First-principles data

ZnCr2O4 (100) on an AlAs (100) substrate, coincidence cell 2 was studied in r2SCAN+rVV10, where its work of separation equals 2.81 J/m², its shortest distance across equals 1.77 Å and its interface dipole equals 0.209 eV. Within r2SCAN+rVV10, SrTiO3 (110) on a TlI (001) substrate is found to have a work of separation of 0.545 J/m², a shortest distance across of 2.45 Å and an interface dipole of 0.0307 eV. BP (110) on a tetragonal HfO2 (100) substrate was studied in r2SCAN+rVV10, where its work of separation equals 1.24 J/m², its shortest distance across equals 1.42 Å and its interface dipole equals 2.51 eV. Within r2SCAN+rVV10, LiZnN (110) on a Ca3AsN (100) substrate is found to have a work of separation of 1.44 J/m², a shortest distance across of 1.98 Å and an interface dipole of 1.60 eV. ZrTe2 (0001) on a GaP (111)B substrate was studied in r2SCAN+rVV10 (remark: this method failed a lab check: work of separation), where its work of separation equals 0.251 J/m². AlGaN2 (010) [wurtzite (10-10)] on a LaYO3 (110) substrate was studied in r2SCAN+rVV10, where its work of separation equals 2.18 J/m², its shortest distance across equals 1.83 Å and its interface dipole equals 2.43 eV. PdCu3 (110) on a TiSi (110) substrate was studied in r2SCAN+rVV10, where its work of separation equals 3.57 J/m², its shortest distance across equals 2.36 Å and its contact potential equals 0.292 eV. Within r2SCAN+rVV10, CuTe (001) on a Bi2O2Se (101) substrate (remark: this method failed a lab check: work of separation) is found to have a work of separation of 0.316 J/m².